Simulation summary

crystal  space group  case  theory  remark  specific surface energy [J/m²]
GeSb₃O₆  P2₁  (001) slab  r²SCAN+rVV10  -  0.48
Zn₈CrSn₃O₂N₁₀  Pc  (120) slab, spin polarization neglected  r²SCAN  may be polar  1.22
LiIn₃GaP₃TeS  Imm2  (010) slab  r²SCAN+rVV10  -  0.72
Sr₂SF₂  P-3m1  (01-12) slab  r²SCAN  -  0.54